compound; space group; system; method; remark; result
Ge with an a-Sc2O3 overlayer; -; -; r²SCAN; "a learned potential made the glass; this method failed its lab check"; "insulator density 3.718 g/cm³; insulator's optical permittivity 4.258"
Ba2OSe; Pmn2_1; O vacancy defect (Vac_O), in the growth environment that most promotes this defect; r²SCAN+rVV10 with HSE06 band edges; further charges may be stable; formation energy with Fermi level in mid gap -0.77 eV
SrMg3SiN4; I4_1/a; Eu replacing Sr (Eu_Sr), in the growth environment that most promotes this defect; r²SCAN with HSE06 band edges; -; formation energy with Fermi level in mid gap 0.04 eV
BaBi2O6; P-31m; Bi self-interstitial (Bi_i), μi fixed by the host's decomposition phases; r²SCAN with HSE06 band edges; -; formation energy with Fermi level in mid gap -0.01 eV